compound  symmetry  system  theory  remark  W$_{sep}$(with P) − W$_{sep}$(pure) per P atom for rigid cleavage [eV]  peak tensile stress in unrelaxed cleavage [GPa]  relative change in cohesive strength (peak traction) vs. the pure crystal [%]
cubic Fe  Im$\bar{3}$m  decohesion at a (100) layer of phosphorus atoms substituting for iron, phosphorus sheet concentration 3.22/nm², equivalent to 1 in every 4 primitive planar cells, neutral supercell, split at an interlayer distance of 1.39 Å  PBEsol  not checked against measurements  -1.04  37.6  -8.2